{"compound": "GaAs", "space_group": "F-43m", "system": "Te on the As sublattice at the Ga-terminated core of the Frank partial dislocation of vacancy character, Burgers vector 1/3⟨111⟩, line along ⟨110⟩, fault plane (111), lowest core structure found, one defect per 16.0 Å of line", "method": "r2SCAN", "shortest interatomic distance to Te at the core in charge state +1 [Å]": 2.75, "Loewdin partial charge of the tellurium atom at the dislocation core, for overall defect charge +1 [e]": 0.20, "distance r from the core center, most stable site, charge state +1 [Å]": 5.4, "Voronoi excess volume, before segregation, of its most favourable core site at charge +1 [%]": 14.7}
{"compound": "OH-terminated amorphous SiO2 (4.1 OH nm⁻²)", "system": "surface O atom (bonded to Si, and to Sb of the adsorbate; 0.4 Å below the adsorbate-free surface's top heavy atom; one of 2 alike) beside the adsorbed product of the step O-H* + O-SbCl2* → (O)2SbCl* + HCl (earlier: SbCl3 binds at O-H and loses Cl as HCl), coverage 0.69 per nm²", "method": "r2SCAN on r2SCAN+rVV10 geometries", "remark": "one small patch, and a learned potential made the glass; the surface is metastable, as it has a lower form; the product may have lower forms", "initial-state Bader charge of O (no core hole) [e]": -1.45, "initial-state O 1s CLS range over like atoms (max − min) [eV]": 0.09}
{"compound": "ZrO2 (Pca2₁)", "system": "(101) film at -2% biaxial strain, uniform polarization reversal with oxygen crossing the cation planes, through Pbcm", "method": "r2SCAN+rVV10", "remark": "this method missed its lab check; real films switch at far lower fields", "E_c,int from the path's maximum slope, forward direction [MV/cm]": 12.0, "ideal coercive field from the steepest point of the switching energy profile, backward [MV/cm]": 12.0}
{"compound": "w-AlN", "system": "Mo_Al defect, net spin 1 μB at charge +2 and 2 μB at charge +1", "method": "HSE06", "remark": "from an extrapolated curve; such barriers missed their lab check, and real ones can be far lower", "height of the crossing point above the initial-state minimum in the configuration coordinate diagram, hole capture at q = +1 [eV]": 0.26}
{"compound": "reaction SiH2I2* → SiH2I* + I* on Si-terminated TaSi2(10-12) precovered with 6.5 I per nm²", "system": "1.53 nm² cell", "method": "rev-vdW-DF2", "remark": "this method missed its lab check on clean surfaces' barriers; the surface itself rearranges; the layer rearranges into a higher form than its reference, and a lower one may exist; the barrier may be far too high, as the path may not begin at the reactant's lowest pose; the search may have missed a lower arrangement of the layer", "reverse activation barrier from the separately adsorbed products [eV]": 0.95}
{"compound": "NiSi", "space_group": "Pnma", "system": "freestanding 0.67 nm (010) film, 4 atomic layers, with 3.5 Cl atoms/nm² adsorbed in an ordered layer on the top face, 300 K, current along [100]", "method": "r2SCAN", "remark": "not checked against measurements", "ballistic conductance per unit width G/W [G₀/nm]": 4.17, "G_ballistic/A [×10¹⁵ S/m²]": 0.484, "ratio of ballistic conductance per cross-sectional area to that of the bulk": 0.748, "fraction of bulk conductivity at the same constant scattering time": 0.466, "ballistic conductance normalised by that of the bare film for the same transport direction": 0.710}
{"compound": "TiN/Al0.67Sc0.33N/TiN stack in short circuit ((0001)-oriented wurtzite film, Ti-terminated (111) electrodes)", "system": "8 cation planes thick, ordered alloy with zigzag chains of the rarer cation, rock-salt TiN strained to fit the film, single domain, with Mg in place of all the outermost cations at its top interface, polarized toward the top interface, planes counted from the interface that the polarization points away from", "method": "r2SCAN+rVV10", "remark": "not checked against measurements; the electrode is strained by up to 5.6%; an interface reacted", "average atoms-in-molecules (AIM) charge per cation in cation layer 7 [e]": 1.25, "average atoms-in-molecules (AIM) charge per cation in cation layer 8 [e]": 1.43}
{"compound": "amorphous Ga-Zn-O with Ga:Zn = 1:2", "system": "Ga atom (with a share of the trapped electrons; neighbours O at 1.90, 1.93 and 1.98 Å; nearest metal Zn at 2.46 Å; 1.5 Å from the defect) at an O vacancy (charge 0; the missing O was bonded to 1 Ga and 2 Zn; nearest metals Ga at 1.5 Å, Zn at 1.5 Å, Zn at 1.9 Å, Ga at 3.0 Å and Zn at 3.3 Å)", "method": "r2SCAN", "remark": "a learned potential made the glass", "sphere-projected s population difference for the same atom (defective minus defect-free)": 0.12}
{"compound": "amorphous In-Ga-O with In:Ga = 2:1", "system": "O atom (bonded to 2 In and 2 Ga; 3.70 Å from the defect) at an O vacancy (charge +2; the missing O was bonded to 3 In and 1 Ga; nearest metals Ga at 1.8 Å, In at 2.1 Å, In at 2.1 Å, In at 2.6 Å and Ga at 3.8 Å)", "method": "HSE06 on r2SCAN geometries", "remark": "such values missed their lab check; a learned potential made the glass; includes a lasting rearrangement of the glass", "NQCC C_Q for ¹⁷O [MHz]": -1.47}
{"compound": "IrF4* dissociation to IrF3* + F* at the (100) surface of iridium", "method": "rev-vdW-DF2", "remark": "this method missed its lab check", "forward activation barrier from the adsorbed reactant [eV]": 0.26}
{"compound": "AlH(CH3O)* splitting into AlH* and CH3O* on the (110) facet of D0₂₃-ZrAl3, Al-terminated", "method": "optB88-vdW//rev-vdW-DF2", "remark": "the same calculation in rev-vdW-DF2 missed its lab check", "forward activation barrier from the adsorbed reactant [eV]": 0.62}
{"compound": "Mo5Si3 film grown by thermal ALD from sequential MoCl5 and SiH3Cl exposures, in that order, on Si-terminated Mo5Si3(110)", "system": "doses: 10 Pa for 2 s then 100 Pa for 10 s, with 5 s purges", "method": "a mean-field microkinetic model on rev-vdW-DF2 (worse than guessing on published processes)", "remark": "this model missed its lab check; some by-products' volatility is assumed; no growth of Mo5Si3; that may be false, as this functional puts deposition too far uphill; the amount may depend on the film's assumed reach", "net Mo loading per cycle at T = 200 °C [atoms/nm²]": 0.00, "net Si loading per cycle at T = 200 °C [atoms/nm²]": 0.00, "net Mo loading per cycle at T = 300 °C [atoms/nm²]": 0.00, "net Si loading per cycle at T = 300 °C [atoms/nm²]": 0.00, "net Mo loading per cycle at T = 400 °C [atoms/nm²]": 0.00, "net Si loading per cycle at T = 400 °C [atoms/nm²]": 0.00}
{"compound": "Al0.25Ga0.75N/SiO2 heterostructure formed on the polar surfaces of Al0.25Ga0.75N", "system": "O atom (bonded to 1 Si at 1.58 Å and 1 Ga at 1.80 Å with an angle of 124°; 3.1 Å from the defect's centre; 1.4 Å into the amorphous SiO2 from the interface at the N face (000-1) of Al0.25Ga0.75N) at an N dangling bond (backed by two Ga and one Al) with O in place of the N (charge 0; 1.1 Å into the Al0.25Ga0.75N from the interface at the N face (000-1) of Al0.25Ga0.75N) in a stack", "method": "HSE06 ΔSCF", "remark": "atoms' shifts narrowly missed their lab check; one small model of the interface", "O 1s core-electron binding energy shift (ΔCEBE), zeroed at the interior average of the amorphous SiO2 film without the defect [eV]": -0.86}
{"compound": "N-adsorbed Si(100) (θ = 13.5 N/nm², clean starting surface: p(2×2), buckled dimers)", "system": "reaction 1/2 N2(g) → N(surface), 1.18 nm² cell", "method": "r2SCAN+rVV10", "remark": "this method missed its lab check on metals; a rebuilt layer, which a real surface needn't reach", "average reaction energy from zero to this coverage [eV]": -1.70, "mean differential reaction energy over the coverage step from 10.2 per nm² to this coverage [eV]": -2.12}
{"compound": "pristine GaSb(110)", "system": "etch step XeF2(g) → 2 F (each on 1 Ga) + Xe (near the surface, with no covalent bond to it) (XeF2 breaking its Xe-F bond), 1.58 nm² cell", "method": "HSE06-D3(BJ)//r2SCAN+rVV10", "remark": "its k-points omit Γ, so the gap may be too wide", "calculated thin-slab energy gap before the reaction step, taking surface states into account [eV]": 1.67, "slab HOMO energy vs. vacuum before the reaction step [eV]": -5.24, "slab LUMO energy vs. vacuum before the reaction step [eV]": -3.57, "calculated thin-slab band gap including surface states with the products adsorbed [eV]": 0.61}
{"compound": "Si(OSiH3)3-OSiH3 + OH⁻ + N(CH3)4⁺ reaction (aqueous, Si-O cleavage, SiO2 cluster model)", "system": "3 further explicit waters, etchant at 1 mol/L, its parts already together, associative path", "method": "r2SCAN-D4/SMD//B3LYP-D4", "remark": "this method missed its lab check; the change with temperature is unreliable", "log10 k (Eyring, per bond, k in s⁻¹, 80 °C, 1 M preassociated etchant)": 3.3}